Ba2CrN3 [No. 63] was studied in r²SCAN, where its nearest-neighbour Cr–N distance equals 1.73 Å and its nearest-neighbour Ba–N distance equals 2.73 Å.

Br4IRbTi [No. 12] was studied in r²SCAN+rVV10, where its nearest-neighbour Ti–Br distance equals 2.37 Å, its nearest-neighbour Ti–I distance equals 2.81 Å and its nearest-neighbour Rb–Br distance equals 3.43 Å.

Within r²SCAN, Mn4RuTa [No. 216] is found to have a shortest Mn–Mn bond length of 2.41 Å, a nearest-neighbour Mn–Ru distance of 2.84 Å and a nearest-neighbour Ta–Mn distance of 2.84 Å.

AgOY [No. 64] was studied in r²SCAN, where its nearest-neighbour Y–O distance equals 2.23 Å and its shortest Ag–Ag bond length equals 2.76 Å.

Within r²SCAN, Ti5Zr [No. 189] is found to have a shortest Ti–Ti bond length of 2.89 Å and a nearest-neighbour Zr–Ti distance of 2.99 Å.

CoPd4Pt [C2/m] was studied in r²SCAN, where its shortest Pd–Pd bond length equals 2.72 Å, its nearest-neighbour Co–Pd distance equals 2.73 Å and its nearest-neighbour Pd–Pt distance equals 2.73 Å.

BBr2CsF4Pb [No. 115] was studied in r²SCAN+rVV10, where its nearest-neighbour B–F distance equals 1.40 Å, its nearest-neighbour Pb–F distance equals 2.77 Å, its nearest-neighbour Pb–Br distance equals 2.95 Å and its nearest-neighbour Cs–F distance equals 3.37 Å.

AlNi2Pd8 [No. 12] was studied in r²SCAN, where its nearest-neighbour Ni–Pd distance equals 2.57 Å and its nearest-neighbour Pd–Al distance equals 2.63 Å.